Computed values

[rSCAN] RbK2TlBr4 (P2/m), lattice fixed to that of RbK2TlCl4: calculated Eg = 4.04 eV
[DFT (PBEsol)] Ti3Mn2Fe (P4/mmm), under biaxial strain of -1.5% in the (001) plane: out-of-plane strain ε⊥ for the (001) orientation = 0.895 %
[DFT (PBEsol)] Li2Ga2Se3S (C2): V/N = 22.1 Å³ per atom
[DFT (PBEsol)] RhPd2Sn (P4/mmm): E_form = -0.40 eV per atom